{"compound": "YPd2GeSi", "space_group": "P4/nmm, #129", "method": "r²SCAN", "average Bader volume of Y [Å3]": 15.6, "average Bader volume of Pd [Å3]": 20.3, "average Bader volume of Ge [Å3]": 17.4, "average Bader volume of Si [Å3]": 15.0}
{"compound": "YMg2Zn10", "space_group": "Fmmm, #69", "method": "r²SCAN", "electric field gradient Vzz at Y [×10²¹ V/m²]": 2.56, "EFG asymmetry (Y)": 0.28, "electric field gradient Vzz at Mg [×10²¹ V/m²]": 0.81, "EFG asymmetry (Mg)": 0.48, "magnitude of e²qQ/h at the Mg site [MHz]": 3.91, "highest ν_NQR(Mg) [MHz]": 1.13}
{"compound": "SrY2H8", "space_group": "Immm, #71", "method": "r²SCAN with spin–orbit coupling", "SOC-induced valence-band spin splitting [meV]": 0.00, "valence-band spin-splitting coefficient α [eV Å]": 0.00, "spin-orbit-induced spin splitting in the conduction band [meV]": 0.00, "linear spin-splitting coefficient of the conduction band [eV Å]": 0.00}
{"compound": "Sc4Au2ZnGa", "space_group": "R-3m, #166", "method": "r²SCAN", "resistivity × MFP, worst axis [×10⁻¹⁶ Ω m²]": 13.6}